DFT results

When Fe₇CoB₄ [Amm2] (at 2.5 GPa) is calculated with optB86b-vdW, the near-Fermi-level density of states (DOS, window half-width ≈ 0.4 eV) is 0.846 states/eV per atom, the spin polarisation in the vicinity of the Fermi level is -16.64 % and the largest atomic spin magnetic moment is 1.913 μB.

When zirconium monosilicide (ZrSi) [Cmcm] is calculated with DFT (PBEsol), the near-Fermi-level density of states (DOS, window half-width ≈ 0.4 eV) is 0.445 states/eV per atom.

We ran WC+SOC on ZrWAlC [P6̄m2] and found that its near-Fermi-level density of states (DOS, window half-width ≈ 0.4 eV) is 0.519 states/eV per atom.

We ran WC on Ta10Ge3Si3 [Fmm2] (+2% uniaxial strain along [100]) and found that its near-Fermi-level density of states (DOS, window half-width ≈ 0.4 eV) is 0.380 states/eV per atom.